* Sc₇Sn₃C₂ (space group #65): DFT (r2SCAN) interband ε2 at 0.5 eV 21, interband ε2 at 0.75 eV 12, interband ε2 at 1 eV 13, interband ε2 at 1.25 eV 16, interband ε2 at 1.5 eV 19, interband ε2 at 2 eV 18
* Ba₂AuIn₃Ga₄ (space group #115): DFT (r2SCAN) interband ε2 at 0.5 eV 66, interband ε2 at 0.75 eV 35, interband ε2 at 1 eV 24, interband ε2 at 1.25 eV 19, interband ε2 at 1.5 eV 25, interband ε2 at 2 eV 23